DFT results

* tetragonal Ga1 Rh1 Sr1 (space group P4/nmm): DFT-PBEsol unit-cell edge length a 4.358 angstrom, c 7.327 angstrom, mass density 6.210 g/cm^3, average nearest-neighbor distance 2.711 angstrom
* rhombohedral C1 O1 Zr2 (space group R-3m), external pressure of 4 GPa: DFT-r2SCAN unit-cell edge length a 3.263 angstrom, c 16.18 angstrom, mass density 7.029 g/cm^3, average nearest-neighbor distance 2.288 angstrom, minimum distance from Zr to its nearest neighbors 2.257 angstrom, distance from Zr to its farthest first-shell neighbor 2.379 angstrom